Calculated properties

Ru growth on Ru(0001) by thermal ALD, half-cycle A: Ru(Me-amd)2(CO)2, half-cycle B: HCHO (doses: 10 Pa for 2 s then 100 Pa for 10 s, with 5 s purges, Me-amd: N,N'-dimethylacetamidinate) was studied in a mean-field microkinetic model on optB88-vdW//rev-vdW-DF2 (worse than guessing on published processes) (remark: this model missed its lab check; the precursor already loosens a ligand as it lands; the model has no sink for the precursor's carbon, so any that stays limits growth; self-limited growth, with solid C favoured), where its net growth per cycle of ruthenium at a deposition temperature of 300 °C equals 0.51 atoms/nm² and its net growth per cycle of ruthenium at a deposition temperature of 400 °C equals 1.1 atoms/nm².